DFT (PBEsol) predicts that tetragonal Pd$_2$Cu [I4/mmm, no. 139] has a ρ(300 K) of 6.1 μΩ-cm.

N12 gives tetragonal PdZnIn$_4$ [P4/mmm, no. 123] a D(E) averaged from about 0.2 eV below to about 0.2 eV above E$_F$ of 0.377 states/eV per atom.

hybrid DFT (HSE06) predicts that orthorhombic BaLuCuSe$_3$ [Cmcm, no. 63] has an E$_{form}$ of -1.79 eV per atom.

SevenNet-l3i5 (machine-learned potential) gives hexagonal Zr$_4$N$_2$AsSb [P$\bar{6}$m2, no. 187] (remark: doubtful: it relaxed to a cell whose proportions differ from the given one's by over 8%; without LO-TO splitting) a top zone-centre optical mode of 489 cm^-1.

DFT (PBEsol) gives orthorhombic KBaI$_3$ [Cmcm, no. 63] a mean electronic dielectric constant ε$_∞$ of 3.462 and a mean long-wavelength refractive index of 1.861.

PET-OMAD-S (machine-learned potential) predicts that BaCa3Pd [Pm-3m] has a bulk modulus of 26 GPa.

PET-OMat-S (machine-learned potential) gives rhombohedral ordered GeS$_{0.25}$Se$_{0.25}$Te$_{0.5}$ [R3m, no. 160] a shear modulus (VRH average) of 19.22 GPa, a Young's modulus (Voigt–Reuss–Hill average) of 48.27 GPa, a second-order elastic constant C$_{11}$ of 75.18 GPa, a second-order elastic constant C$_{12}$ of 23.62 GPa, a second-order elastic constant C$_{13}$ of 22.22 GPa and a second-order elastic constant C$_{33}$ of 33.74 GPa.

vdW-DF2 gives cubic Mg$_3$GeO [Pm$\bar{3}$m, no. 221] a wavenumber of the lowest-lying optical phonon at the Brillouin zone centre (negative if imaginary) of 126.1 cm^-1.

MACE-MPA-0 (machine-learned potential) gives Sc2MnCo2Sn [P-3m1] a bulk modulus of 92 GPa.

OFR2 predicts that Mg2CdZn2Te5 [I-4m2] has a cell volume per atom of 31.0 Å^3/atom.

DFT (r2SCAN) predicts that ScIr2RhB2 [Cmmm] has a D(E) averaged from about 0.2 eV below to about 0.2 eV above E$_F$ of 0.360 states/eV per atom.

DFT (r2SCAN) gives Rh₃Ru₃MoTa [P6̄m2] a D(E) averaged from about 0.2 eV below to about 0.2 eV above E$_F$ of 0.764 states/eV per atom.

DFT-LDA predicts that theta-MnN [I4/mmm] (+0.8% biaxial strain in the (001) plane) has a magnetic moment per atom of 0.00 μ_B/atom.

DFT (PBEsol) gives orthorhombic Y$_3$GaO$_6$ [Cmc2$_1$, no. 36] (at a pressure of 8 GPa) a cell volume per atom of 12.4 Å^3/atom.

RS-DDH+SOC predicts that triclinic ordered Mo$_{0.75}$W$_{0.25}$S$_3$ [P1, no. 1] has a calculated E$_g$ of 1.56 eV.

HISS predicts that Y3Co2Ni [P4/mmm] has a cell volume per atom of 20.9 Å^3/atom.